Computed values

formula	space group	system	functional	remark	result
Mn2NiGe (manganese nickel germanide)	P4/mmm	-	DFT-r2SCAN	doubtful	mean atomic volume 13.3 Å^3/atom
PbGe6Se3Te4	R3m	-	rev-vdW-DF2	-	electron effective mass m* 0.33 m_e
He (helium)	P6_3/mmc	at 1.5 GPa	PET-OMat-S+D3(BJ) (machine-learned potential)	-	elastic stiffness constant C11 31.03 GPa; elastic stiffness constant C12 46.70 GPa; elastic stiffness constant C13 7.64 GPa; elastic stiffness constant C33 40.88 GPa; elastic stiffness constant C44 2.86 GPa
SnZrSSe3	P2_1/m	-	HSE06+D3	-	ρ_calc 5.165 g/cc; mean nearest-neighbor separation 2.630 Å; a-axis length 6.294 Å; cell parameter along the b axis 3.758 Å; unit-cell parameter c 13.02 Å; lattice parameter β (conventional cell) 90.79 °
CSe2 (carbon diselenide)	P4_2/mnm	at 2 GPa, started as P41212	HSE06+D3	-	mean atomic volume 26.7 Å^3/atom
AgAl3P2Se2	P-4m2	-	WC	-	electron effective mass m* 0.39 m_e
Zr5Te4 (zirconium telluride)	I4/m	+1.6% biaxial strain in the (001) plane	SevenNet-0 (machine-learned potential)	-	strain energy per atom 3.415 meV atom⁻¹; mean in-plane stress σ_∥ (positive = tensile) 1.422 GPa
NbVO5 (niobium vanadium oxide)	Cc	-	DFT-r2SCAN	-	mean atomic volume 11.2 Å^3/atom
Ti-Ni-Cu compound TiNi4Cu5	P4/mmm	-	PET-OMat-S (machine-learned potential)	-	wavenumber of the lowest-lying optical phonon at the Brillouin zone centre (negative if imaginary) 79.18 cm-1
Sr-Pd-Cu-Bi compound Sr2Pd3CuBi4	P-4m2	-	DFT-r2SCAN	-	a-axis length 4.781 Å; unit-cell parameter c 11.11 Å; ρ_calc 9.114 g/cc; mean nearest-neighbor separation 2.906 Å; shortest Pd–neighbor distance in the first coordination shell 2.713 Å; first-shell Pd bond distance (max.) 2.800 Å
GeSiC2	R3m	-	GFN1-xTB (tight binding)	-	mean atomic volume 12.7 Å^3/atom
YSi2 (yttrium disilicide)	C2/m	-	PET-MAD-S 1.6 (machine-learned potential)	-	Debye temperature (elastic) 396.9 K
TiMoCN	R3m	at 6 GPa	DFT-r2SCAN	-	average DOS within approximately ±0.2 eV of the Fermi level 0.358 states/eV per atom; average Fermi velocity 5.641 10⁵ m/s
Ta-Mo-Co-Ni compound Ta2MoCo8Ni	P3m1	-	EAM (force field)	-	K_0 179 GPa
Cr6InSi (chromium indium silicide)	Pm-3	-	PET-OMat-S (machine-learned potential)	-	K_0 182 GPa
Ir-Co-Ag compound IrCo4Ag	P3m1	-	DFT-PBEsol	-	transverse elastic wave velocity in the polycrystal 2.757 km s⁻¹; Debye temperature (elastic) 398.3 K
Sn7Si2C3	P3m1	-	DFT-PBEsol	-	mean atomic volume 20.5 Å^3/atom
MoReS4 (molybdenum rhenium sulfide)	P-6m2	-	DFT (LDA)	-	average DOS within approximately ±0.2 eV of the Fermi level 0.607 states/eV per atom; maximum site-projected spin moment 0.000 μB
Nb2Mo5Co	Pmmm	-	HISS	-	mean atomic volume 15.5 Å^3/atom
TiWN2	P3m1	-0.8% uniaxial strain along [1-100]	MACE-MPA-0 (machine-learned potential)	doubtful: it relaxed to a cell whose proportions differ from the given one's by over 8%	mean atomic volume 11.7 Å^3/atom
Mg4SSe3	Amm2	-	vdW-DF-cx	-	electron effective mass m* 0.21 m_e
V8CrMo3	C2/m	+1% biaxial strain in the (100) plane	DFT-HSE06	-	theoretical band-gap energy 0.00 eV
Hf3TiSe8 (hafnium titanium selenide)	-	free-standing 2D crystal	DFT-HSE06	-	theoretical E_g^dir 0.926 eV
Mg2BeCd2HgSe6	Pm	-	PBE0	-	theoretical E_g^dir 2.747 eV